Computed values

Y8IrZn2 (C2/m), (100) surface, 8.4 Å film
functional: vdW-DF3-opt1
electronic DOS in a window of about ±0.2 eV centered on the Fermi energy: 1.284 states/eV per atom

Ir3Si2(11-20) slab (P-3m1, trigonal), t_film = 4.0 Å
functional: HSE
electronic DOS in a window of about ±0.2 eV centered on the Fermi energy: 0.407 states/eV per atom

MnPdSi2Y (I-4m2, tetragonal)
functional: GGA-PBEsol
electronic DOS in a window of about ±0.2 eV centered on the Fermi energy: 0.639 states/eV per atom
isotropic shear modulus μ (Hill approximation): 85.36 GPa
modulus of elasticity (Hill average): 215.6 GPa
elastic stiffness constant C11: 246.3 GPa
elastic stiffness constant C12: 106.5 GPa
elastic stiffness constant C13: 103.2 GPa

BiCa(110) slab (P4/mmm, tetragonal), t_film = 5.2 Å
functional: BEEF-vdW
electronic DOS in a window of about ±0.2 eV centered on the Fermi energy: 1.223 states/eV per atom

AlIn8 (I4/mmm, tetragonal)
functional: GGA-PBEsol
remark: doubtful
electronic DOS in a window of about ±0.2 eV centered on the Fermi energy: 0.437 states/eV per atom

L12 Cu3Pd(311) slab (Pm-3m, cubic), t_film = 5.5 Å
functional: HSE
remark: doubtful
electronic DOS in a window of about ±0.2 eV centered on the Fermi energy: 0.225 states/eV per atom

MnAl4 (I4/m)
functional: DFT-LDA
electronic DOS in a window of about ±0.2 eV centered on the Fermi energy: 0.565 states/eV per atom
degree of spin polarisation around E_F: -31.62 %
maximum site-projected spin moment: 1.196 μB

Ge2MnZr(101) slab (P4/nmm, tetragonal), t_film = 10.4 Å
functional: r2SCAN+rVV10
electronic DOS in a window of about ±0.2 eV centered on the Fermi energy: 0.499 states/eV per atom
degree of spin polarisation around E_F: 15.39 %
maximum site-projected spin moment: 3.971 μB

LiSe2Zr(11-20) slab (P-3m1, trigonal), t_film = 11.0 Å
functional: mBEEF
electronic DOS in a window of about ±0.2 eV centered on the Fermi energy: 0.354 states/eV per atom

Sr2PtSn6 (P-3m1), (0001) surface, 18.0 Å film
functional: HSE
remark: doubtful: the cells may differ in a second way, such as a distortion that only some of them made, so their differences needn't come from the stated change
electronic DOS in a window of about ±0.2 eV centered on the Fermi energy: 0.523 states/eV per atom

AlLaPtSi2(100) slab (I4mm, tetragonal), t_film = 13.0 Å
functional: BEEF-vdW
electronic DOS in a window of about ±0.2 eV centered on the Fermi energy: 0.323 states/eV per atom

Ag6Ba2In (P-3m1, trigonal)
functional: HSE
electronic DOS in a window of about ±0.2 eV centered on the Fermi energy: 0.365 states/eV per atom

Ca2F8Rh(001) slab (C2/m, monoclinic), t_film = 4.2 Å
functional: GGA-PBEsol
electronic DOS in a window of about ±0.2 eV centered on the Fermi energy: 0.556 states/eV per atom
degree of spin polarisation around E_F: -99.41 %
maximum site-projected spin moment: 0.582 μB

Ni2SbSn(11-20) slab (P-6m2, hexagonal), t_film = 7.8 Å
functional: HSE
electronic DOS in a window of about ±0.2 eV centered on the Fermi energy: 0.565 states/eV per atom

HfSi3Ta4(101) slab (I4/mcm, tetragonal), t_film = 9.0 Å
functional: HSE
electronic DOS in a window of about ±0.2 eV centered on the Fermi energy: 0.360 states/eV per atom

FeGa3Mg2(10-10) slab (P63/mmc, hexagonal), t_film = 9.0 Å
functional: GGA-PBEsol
electronic DOS in a window of about ±0.2 eV centered on the Fermi energy: 0.523 states/eV per atom
degree of spin polarisation around E_F: -22.48 %
maximum site-projected spin moment: 1.355 μB

HfSTe (Pm), sheet, 2 layers
functional: HSE06+D3(BJ)
electronic DOS in a window of about ±0.2 eV centered on the Fermi energy: 0.030 states/eV per atom

BaGa5 (P6/mmm), (10-10) surface, 7.9 Å film
functional: rev-vdW-DF2
remark: doubtful
electronic DOS in a window of about ±0.2 eV centered on the Fermi energy: 0.298 states/eV per atom

ZrIrP (P-62m), (10-10) surface, 5.5 Å film
functional: rev-vdW-DF2
electronic DOS in a window of about ±0.2 eV centered on the Fermi energy: 0.767 states/eV per atom

AuIn6Pd5(001) slab (P2/m, monoclinic), t_film = 7.0 Å
functional: HSE
remark: doubtful
electronic DOS in a window of about ±0.2 eV centered on the Fermi energy: 0.405 states/eV per atom

Co2Pt3Cu (P4/mmm), (101) surface, 5.2 Å film
functional: AM05
electronic DOS in a window of about ±0.2 eV centered on the Fermi energy: 1.163 states/eV per atom
degree of spin polarisation around E_F: -52.53 %
maximum site-projected spin moment: 2.018 μB

AlRu2Ta3 (P4/mmm, tetragonal)
functional: r2SCAN+SOC
electronic DOS in a window of about ±0.2 eV centered on the Fermi energy: 0.590 states/eV per atom

C2Ge2Si3Sn (Fmm2, orthorhombic)
functional: HSE
electronic DOS in a window of about ±0.2 eV centered on the Fermi energy: 0.212 states/eV per atom

Rh2In2Sn, (10-10) film, about 8 Å thick (on the ordered crystal's own axes), with Pb for the outermost In
functional: r²SCAN
electronic DOS in a window of about ±0.2 eV centered on the Fermi energy: 0.472 states/eV per atom

Ni2SnTi2(100) slab (P42/mnm, tetragonal), t_film = 13.5 Å
functional: r²SCAN
electronic DOS in a window of about ±0.2 eV centered on the Fermi energy: 0.654 states/eV per atom

MgNY3, thin film exposing the (10-10) face, ~8 Å slab cut parallel to {211} of the cubic parent structure, with La occupying the outermost Y sites
functional: GGA-PBEsol
electronic DOS in a window of about ±0.2 eV centered on the Fermi energy: 0.975 states/eV per atom

AlCu4(10-10) slab (P-3m1, trigonal), t_film = 9.1 Å
functional: HSE12s
electronic DOS in a window of about ±0.2 eV centered on the Fermi energy: 0.257 states/eV per atom

MgTiZn2 (Fm-3m), (110) surface, 11.1 Å film
functional: mBEEF
electronic DOS in a window of about ±0.2 eV centered on the Fermi energy: 0.638 states/eV per atom

Ge6SiC (R3m), (11-20) surface, 5.7 Å film
functional: rev-vdW-DF2
electronic DOS in a window of about ±0.2 eV centered on the Fermi energy: 0.288 states/eV per atom

Ag4Al7 (C2/m), (001) surface, 6.6 Å film
functional: BEEF-vdW
electronic DOS in a window of about ±0.2 eV centered on the Fermi energy: 0.315 states/eV per atom

GaSnBi (I4mm)
functional: HSE
electronic DOS in a window of about ±0.2 eV centered on the Fermi energy: 0.498 states/eV per atom
mean Fermi velocity ⟨v_F⟩: 11.20 10⁵ m/s

CaFeNP(100) slab (P4/nmm, tetragonal), t_film = 7.3 Å
functional: r²SCAN
electronic DOS in a window of about ±0.2 eV centered on the Fermi energy: 0.239 states/eV per atom
degree of spin polarisation around E_F: -9.39 %
maximum site-projected spin moment: 2.070 μB